Simulation summary

diffusion of the pair of substitutional Ta and a vacancy on Al sites in bulk L12 Al3Sc
functional: r²SCAN
remark: not checked against measurements
activation barrier for migration: 1.56 eV

wurtzite BeO [P63mc], Ga migration by the interstitial mechanism, path: the lowest for long-range travel within one plane, charge +1
functional: r²SCAN
remark: not checked against measurements
migration energy ΔEm: 1.51 eV

TaB2 [P6/mmm], Sn migration by the vacancy mechanism, on Ta's site, paired with a vacancy of Ta
functional: optB86b-vdW on r2SCAN geometries
remark: not checked against measurements; activation energies built on it missed their lab check
migration energy in the (001) plane: 4.95 eV
upper bound on the 3D migration barrier: 7.75 eV
highest saddle-point energy for solute jumps, relative to the most stable solute–vacancy pair: 0.99 eV

Ni2Si [Pnma, No. 62], Ru_{i} migration, axes b < a < c
functional: r²SCAN
remark: not checked against measurements
migration barrier Em (∥ [010]): 1.93 eV
dissolution energy of Ru at the rate-limiting saddle point (reference: bulk ruthenium): 5.06 eV

diffusion of the pair of substitutional Cu and a vacancy on Ni sites along the (011) twin boundary in MnP-type NiSi
functional: RPBE
remark: not checked against measurements
ΔEm ([100]): 2.19 eV
ΔEm ([01-1]): 2.19 eV
minimum migration barrier over directions, relative to the bulk value: -0.11 eV
migration barrier in the easiest direction minus the bulk's, plus the segregation energy: -0.56 eV

W2C [P-31m, No. 162], Na diffusion by exchange with a vacancy, on W's site, paired with a vacancy of W
functional: optB86b-vdW on r2SCAN geometries
remark: not checked against measurements; activation energies built on it missed their lab check
migration energy for three-dimensional diffusion: 3.51 eV
highest saddle-point energy for solute jumps, relative to the most stable solute–vacancy pair: 3.36 eV

zircon (ZrSiO4), diffusion of O-site C via O vacancies, path: the lowest for long-range travel, charge -2
functional: GGA-PBEsol
remark: not checked against measurements
migration energy ΔEm: 3.37 eV
migration volume (positive if pressure raises the barrier): -11.3 Å^3
∂Em/∂ε_biax in the (001) plane, tensile strain positive: 366 meV/%
strain coefficient of the migration energy under uniaxial tension along [100]: 173 meV/%

V2N [P-31m, No. 162], In diffusion by exchange with a vacancy, on V's site, paired with a vacancy of V
functional: optB86b-vdW on r2SCAN geometries
remark: not checked against measurements; activation energies built on it missed their lab check
migration barrier Em (∥ [001]): 3.14 eV
upper bound on the 3D migration barrier: 3.16 eV
highest saddle-point energy for solute jumps, relative to the most stable solute–vacancy pair: 3.11 eV

ScAl [Pm-3m, No. 221], Cu diffusion by exchange with a vacancy, on Al's site, paired with a vacancy of Al
functional: optB86b-vdW on r2SCAN geometries
remark: not checked against measurements; the whole cell distorts, so it may depend on the cell's size; activation energies built on it missed their lab check
migration energy for three-dimensional diffusion: 2.51 eV
highest saddle-point energy for solute jumps, relative to the most stable solute–vacancy pair: 2.51 eV

diffusion of the pair of substitutional S and a vacancy on Si sites in bulk C54 TiSi2
functional: r²SCAN
remark: this method missed its lab check
activation barrier for migration: 0.89 eV

diffusion of the pair of substitutional Cu and a vacancy on Ru sites along the Σ3 (111)[1-10] symmetric tilt grain boundary in CsCl-type RuAl
functional: RPBE
remark: not checked against measurements
ΔEm ([1-10]): 2.45 eV
ΔEm ([11-2]): 2.45 eV
minimum migration barrier over directions, relative to the bulk value: 0.34 eV
migration barrier in the easiest direction minus the bulk's, plus the segregation energy: -0.47 eV

ZrC [Fm-3m, No. 225], Rh diffusion by exchange with a vacancy, on C's site, paired with a vacancy of C
functional: RPBE on r2SCAN geometries
remark: not checked against measurements; activation energies built on it missed their lab check
migration energy for three-dimensional diffusion: 2.43 eV
highest saddle-point energy for solute jumps, relative to the most stable solute–vacancy pair: 0.83 eV